Calculated properties

Compound  Symmetry  System  Functional  Coefficient of linear thermal expansion (CLTE) at 300 K from MD simulations using a universal machine-learning potential [10⁻⁶/K]
MoW₄  I4/m  temperature: 1600  PET-MAD, by classical dynamics at 300 K  6.6